DFT results

With PBE0-D3(BJ), we obtain for gaseous Cd(OH)2 a Cd-O distance (centre to ligand) of 1.958 Å, an intrinsic atomic orbital charge on the central Cd of 1.38 e and a Bader charge on the central Cd of 1.17 e.
Calculations on gaseous Cd(OH) with PBE0-D3(BJ) yield a Cd-O distance (centre to ligand) of 2.042 Å, an intrinsic atomic orbital charge on the central Cd of 0.73 e and a Bader charge on the central Cd of 0.58 e.
Calculations on gaseous CdO (name: cadmium monoxide) with ωB97X-D3(BJ) (remark: the neutral has a lower form) yield a Cd-O distance of 2.064 Å.